When Al3PAsSb (C2221) is calculated with PET-OMat-S+D3(BJ) (machine-learned potential), the Debye temperature (elastic) is 371.1 K.
We ran PBEsol on ordered In0.5Ga0.5As0.25Sb0.75 (Pmm2, orthorhombic) and found that its Debye temperature (elastic) is 228.1 K.
When LuTaS4 (C2/c, monoclinic) is calculated with PBEsol, the Debye temperature (elastic) is 294.3 K.
We ran LDA on Sn2SiGeO8 (I-4m2) and found that its Debye temperature (elastic) is 548.3 K.
We ran HSE06 on MgGa2SnN4 (I-42m) and found that its Debye temperature (elastic) is 559.6 K.
We ran PBEsol on Ti4NiPd (Cmmm, orthorhombic) and found that its Debye temperature (elastic) is 429.3 K.
When TiRu2Ni (P4/mmm) is calculated with PBEsol, the Debye temperature (elastic) is 483.1 K.
When NbAu2 (I4/mmm, tetragonal) is calculated with WC, the Debye temperature (elastic) is 254.3 K.
When ordered ZnSe0.5Te0.5 (P3m1, trigonal) is calculated with GAM, the Debye temperature (elastic) is 230.2 K.
When ordered In0.25Ga0.75Sb0.5As0.5 (Amm2, orthorhombic) is calculated with PBEsol, the Debye temperature (elastic) is 259.8 K.
We ran PBEsol on YSc2InN4 (P4mm, tetragonal) and found that its Debye temperature (elastic) is 643.0 K.
We ran PBEsol on Hf2WIn (P4/mmm, tetragonal) and found that its Debye temperature (elastic) is 268.3 K.